First-principles data

gas-phase reaction Ru(EtCp)(dmpd) → Ru(dmpd) + EtCp, dmpd: 2,4-dimethylpentadienyl; a collision-limit estimate on PBE0-D3(BJ) (remark: not checked against measurements); log10 of an upper bound on the high-pressure rate constant in s⁻¹ (200 °C): -34.5; log10 of an upper bound on the high-pressure rate constant in s⁻¹ (300 °C): -24.6; log10 of an upper bound on the high-pressure rate constant in s⁻¹ (400 °C): -17.7
gas-phase reaction TiCp2(OEt)2 → TiCp2(OEt) + OEt; a collision-limit estimate on ωB97M(2)//PBE0-D3(BJ) (remark: not checked against measurements); log10 of an upper bound on the high-pressure rate constant in s⁻¹ (200 °C): -11.7; log10 of an upper bound on the high-pressure rate constant in s⁻¹ (300 °C): -6.0; log10 of an upper bound on the high-pressure rate constant in s⁻¹ (400 °C): -2.0
gas-phase reaction CrCp(CO)2(NO) → CrCp(CO)2 + NO; a collision-limit estimate on PBE0-D3(BJ) (remark: not checked against measurements); log10 of an upper bound on the high-pressure rate constant in s⁻¹ (200 °C): -6.7; log10 of an upper bound on the high-pressure rate constant in s⁻¹ (300 °C): -2.1; log10 of an upper bound on the high-pressure rate constant in s⁻¹ (400 °C): 1.1
the gas-phase reaction Hf(MeCp)2Me(OMe) → Hf(MeCp)2Me + OMe; a collision-limit estimate on ωB97M-V//PBE0-D3(BJ) (remark: not checked against measurements); log10 of an upper bound on the high-pressure rate constant in s⁻¹ (200 °C): -29.5; log10 of an upper bound on the high-pressure rate constant in s⁻¹ (300 °C): -21.0; log10 of an upper bound on the high-pressure rate constant in s⁻¹ (400 °C): -15.0
gas-phase reaction SnCl3(OiPr) → SnCl3 + OiPr; a collision-limit estimate on ωB97M-V//PBE0-D3(BJ) (remark: not checked against measurements); log10 of an upper bound on the high-pressure rate constant in s⁻¹ (200 °C): -14.6; log10 of an upper bound on the high-pressure rate constant in s⁻¹ (300 °C): -8.6; log10 of an upper bound on the high-pressure rate constant in s⁻¹ (400 °C): -4.4
gas-phase reaction [Mg(OMe)2]2 → 2 Mg(OMe)2; a collision-limit estimate on PBE0-D3(BJ) (remark: not checked against measurements); log10 of an upper bound on the high-pressure rate constant in s⁻¹ (200 °C): -14.3; log10 of an upper bound on the high-pressure rate constant in s⁻¹ (300 °C): -9.0; log10 of an upper bound on the high-pressure rate constant in s⁻¹ (400 °C): -5.2
gas-phase reaction NbFCl4 → NbCl4 + F; a collision-limit estimate on ωB97M(2)//PBE0-D3(BJ) (remark: not checked against measurements); log10 of an upper bound on the high-pressure rate constant in s⁻¹ (200 °C): -31.1; log10 of an upper bound on the high-pressure rate constant in s⁻¹ (300 °C): -22.7; log10 of an upper bound on the high-pressure rate constant in s⁻¹ (400 °C): -16.7
gas-phase reaction Zr(OH) → Zr + OH; a collision-limit estimate on ωB97M(2)//PBE0-D3(BJ) (remark: not checked against measurements; spin-orbit coupling is treated only roughly; a ground state's spin is unsure); log10 of an upper bound on the high-pressure rate constant in s⁻¹ (200 °C): -40.2; log10 of an upper bound on the high-pressure rate constant in s⁻¹ (300 °C): -30.4; log10 of an upper bound on the high-pressure rate constant in s⁻¹ (400 °C): -23.6
gas-phase reaction GeMe(NH2)3 → GeMe(NH2)2 + NH2; a collision-limit estimate on PBE0-D3(BJ) (remark: not checked against measurements); log10 of an upper bound on the high-pressure rate constant in s⁻¹ (200 °C): -19.8; log10 of an upper bound on the high-pressure rate constant in s⁻¹ (300 °C): -13.1; log10 of an upper bound on the high-pressure rate constant in s⁻¹ (400 °C): -8.3
gas-phase reaction MnEt(CO)5 → MnEt(CO)4 + CO; a collision-limit estimate on r2SCAN-D4//PBE0-D3(BJ) (remark: not checked against measurements); log10 of an upper bound on the high-pressure rate constant in s⁻¹ (200 °C): 5.4; log10 of an upper bound on the high-pressure rate constant in s⁻¹ (300 °C): 7.5; log10 of an upper bound on the high-pressure rate constant in s⁻¹ (400 °C): 9.0
gas-phase reaction [InF]2 → 2 InF; a collision-limit estimate on r2SCAN-D4//PBE0-D3(BJ) (remark: not checked against measurements); log10 of an upper bound on the high-pressure rate constant in s⁻¹ (200 °C): 0.9; log10 of an upper bound on the high-pressure rate constant in s⁻¹ (300 °C): 3.6; log10 of an upper bound on the high-pressure rate constant in s⁻¹ (400 °C): 5.5
gas-phase reaction MoF5(NEt2) → MoF5 + NEt2; a collision-limit estimate on CCSD(T)//PBE0-D3(BJ) (remark: not checked against measurements); log10 of an upper bound on the high-pressure rate constant in s⁻¹ (200 °C): -4.6; log10 of an upper bound on the high-pressure rate constant in s⁻¹ (300 °C): -0.2; log10 of an upper bound on the high-pressure rate constant in s⁻¹ (400 °C): 2.8
gas-phase reaction AlF3(py) → AlF3 + pyridine, py: pyridine; a collision-limit estimate on ωB97M-V//PBE0-D3(BJ) (remark: not checked against measurements); log10 of an upper bound on the high-pressure rate constant in s⁻¹ (200 °C): -1.9; log10 of an upper bound on the high-pressure rate constant in s⁻¹ (300 °C): 1.5; log10 of an upper bound on the high-pressure rate constant in s⁻¹ (400 °C): 3.9
gas-phase reaction InCl2(NC4H8) → InCl2 + NC4H8, NC4H8: pyrrolidino; a collision-limit estimate on CCSD(T)//PBE0-D3(BJ) (remark: not checked against measurements); log10 of an upper bound on the high-pressure rate constant in s⁻¹ (200 °C): -6.4; log10 of an upper bound on the high-pressure rate constant in s⁻¹ (300 °C): -1.9; log10 of an upper bound on the high-pressure rate constant in s⁻¹ (400 °C): 1.4
gas-phase reaction GaH2I → GaHI + H; a collision-limit estimate on ωB97M(2)//PBE0-D3(BJ) (remark: not checked against measurements); log10 of an upper bound on the high-pressure rate constant in s⁻¹ (200 °C): -18.8; log10 of an upper bound on the high-pressure rate constant in s⁻¹ (300 °C): -12.6; log10 of an upper bound on the high-pressure rate constant in s⁻¹ (400 °C): -8.2
gas-phase reaction Pd(triaz)2 → Pd(triaz) + triaz, triaz: 1,3-diisopropyltriazenido; a collision-limit estimate on ωB97M(2)//PBE0-D3(BJ) (remark: not checked against measurements); log10 of an upper bound on the high-pressure rate constant in s⁻¹ (200 °C): -16.1; log10 of an upper bound on the high-pressure rate constant in s⁻¹ (300 °C): -9.3; log10 of an upper bound on the high-pressure rate constant in s⁻¹ (400 °C): -4.6
gas-phase reaction Hf(NMe2)(OMe)3 → Hf(NMe2)(OMe)2 + OMe; a collision-limit estimate on r2SCAN-D4//PBE0-D3(BJ) (remark: not checked against measurements); log10 of an upper bound on the high-pressure rate constant in s⁻¹ (200 °C): -32.1; log10 of an upper bound on the high-pressure rate constant in s⁻¹ (300 °C): -23.1; log10 of an upper bound on the high-pressure rate constant in s⁻¹ (400 °C): -16.9
gas-phase reaction RuCpMe(CO)2 → RuMe(CO)2 + Cp; a collision-limit estimate on ωB97M-V//PBE0-D3(BJ) (remark: not checked against measurements; unsure, as CCSD(T) disagrees); log10 of an upper bound on the high-pressure rate constant in s⁻¹ (200 °C): -24.2; log10 of an upper bound on the high-pressure rate constant in s⁻¹ (300 °C): -16.3; log10 of an upper bound on the high-pressure rate constant in s⁻¹ (400 °C): -10.7
the gas-phase reaction Ga(guan)3 → Ga(guan)2 + guan, guan: N,N'-diisopropyl-2-dimethylamidoguanidinato; a collision-limit estimate on ωB97M(2)//PBE0-D3(BJ) (remark: not checked against measurements); log10 of an upper bound on the high-pressure rate constant in s⁻¹ (200 °C): -14.1; log10 of an upper bound on the high-pressure rate constant in s⁻¹ (300 °C): -7.7; log10 of an upper bound on the high-pressure rate constant in s⁻¹ (400 °C): -3.3
gas-phase reaction SiH3(NHtBu) → SiH3 + NHtBu; a collision-limit estimate on PBE0-D3(BJ) (remark: not checked against measurements); log10 of an upper bound on the high-pressure rate constant in s⁻¹ (200 °C): -23.5; log10 of an upper bound on the high-pressure rate constant in s⁻¹ (300 °C): -16.1; log10 of an upper bound on the high-pressure rate constant in s⁻¹ (400 °C): -10.9
gas-phase reaction BF2Cl → BFCl + F; a collision-limit estimate on ωB97M-V//PBE0-D3(BJ) (remark: not checked against measurements); log10 of an upper bound on the high-pressure rate constant in s⁻¹ (200 °C): -60.3; log10 of an upper bound on the high-pressure rate constant in s⁻¹ (300 °C): -46.7; log10 of an upper bound on the high-pressure rate constant in s⁻¹ (400 °C): -37.1
gas-phase reaction ZnMe(NSi2H6) → ZnMe + NSi2H6, NSi2H6: disilylamido; a collision-limit estimate on r2SCAN-D4//PBE0-D3(BJ) (remark: not checked against measurements); log10 of an upper bound on the high-pressure rate constant in s⁻¹ (200 °C): -22.9; log10 of an upper bound on the high-pressure rate constant in s⁻¹ (300 °C): -15.7; log10 of an upper bound on the high-pressure rate constant in s⁻¹ (400 °C): -10.6
gas-phase reaction [Y(SH)3]2 → 2 Y(SH)3; a collision-limit estimate on ωB97M-V//PBE0-D3(BJ) (remark: not checked against measurements); log10 of an upper bound on the high-pressure rate constant in s⁻¹ (200 °C): -9.7; log10 of an upper bound on the high-pressure rate constant in s⁻¹ (300 °C): -4.5; log10 of an upper bound on the high-pressure rate constant in s⁻¹ (400 °C): -0.9
gas-phase reaction MoCl5(NiPr2) → MoCl5 + NiPr2; a collision-limit estimate on ωB97M(2)//PBE0-D3(BJ) (remark: not checked against measurements); log10 of an upper bound on the high-pressure rate constant in s⁻¹ (200 °C): 5.9; log10 of an upper bound on the high-pressure rate constant in s⁻¹ (300 °C): 8.4; log10 of an upper bound on the high-pressure rate constant in s⁻¹ (400 °C): 10.2
the gas-phase reaction Ru(CO)4(OH2) → Ru(CO)4 + H2O; a collision-limit estimate on PBE0-D3(BJ) (remark: not checked against measurements; at the collision or kT/h limit); log10 of an upper bound on the high-pressure rate constant in s⁻¹ (200 °C): 13.0; log10 of an upper bound on the high-pressure rate constant in s⁻¹ (300 °C): 13.1
gas-phase reaction MgCp(nPr) → MgCp + nPr; a collision-limit estimate on r2SCAN-D4//PBE0-D3(BJ) (remark: not checked against measurements); log10 of an upper bound on the high-pressure rate constant in s⁻¹ (200 °C): -5.7; log10 of an upper bound on the high-pressure rate constant in s⁻¹ (300 °C): -1.5; log10 of an upper bound on the high-pressure rate constant in s⁻¹ (400 °C): 1.5
gas-phase reaction NiCp2 → NiCp + Cp; a collision-limit estimate on ωB97M(2)//PBE0-D3(BJ) (remark: not checked against measurements); log10 of an upper bound on the high-pressure rate constant in s⁻¹ (200 °C): -19.9; log10 of an upper bound on the high-pressure rate constant in s⁻¹ (300 °C): -12.9; log10 of an upper bound on the high-pressure rate constant in s⁻¹ (400 °C): -8.0
gas-phase reaction Mg(acac)2(NMe3) → Mg(acac)2 + NMe3, acac: acetylacetonato; a collision-limit estimate on r2SCAN-D4//PBE0-D3(BJ) (remark: not checked against measurements; at the collision or kT/h limit); log10 of an upper bound on the high-pressure rate constant in s⁻¹ (400 °C): 13.1
the gas-phase reaction BF3(SMe2) → BF3 + Me2S; a collision-limit estimate on ωB97M-V//PBE0-D3(BJ) (remark: not checked against measurements; at the collision or kT/h limit); log10 of an upper bound on the high-pressure rate constant in s⁻¹ (200 °C): 13.0
gas-phase reaction TaCl4(NH2) → TaCl4 + NH2; a collision-limit estimate on ωB97M(2)//PBE0-D3(BJ) (remark: not checked against measurements); log10 of an upper bound on the high-pressure rate constant in s⁻¹ (200 °C): -20.9; log10 of an upper bound on the high-pressure rate constant in s⁻¹ (300 °C): -14.1; log10 of an upper bound on the high-pressure rate constant in s⁻¹ (400 °C): -9.3
gas-phase reaction Ir(Me-amd)(cod) → Ir(cod) + Me-amd, Me-amd: N,N'-dimethylacetamidinato, cod: 1,5-cyclooctadiene; a collision-limit estimate on ωB97M-V//PBE0-D3(BJ) (remark: not checked against measurements; unsure, as CCSD(T) disagrees); log10 of an upper bound on the high-pressure rate constant in s⁻¹ (200 °C): -30.2; log10 of an upper bound on the high-pressure rate constant in s⁻¹ (300 °C): -21.3; log10 of an upper bound on the high-pressure rate constant in s⁻¹ (400 °C): -15.0
gas-phase reaction SbH2(NHtBu) → SbH2 + NHtBu; a collision-limit estimate on PBE0-D3(BJ) (remark: not checked against measurements); log10 of an upper bound on the high-pressure rate constant in s⁻¹ (200 °C): -5.7; log10 of an upper bound on the high-pressure rate constant in s⁻¹ (300 °C): -1.4; log10 of an upper bound on the high-pressure rate constant in s⁻¹ (400 °C): 1.6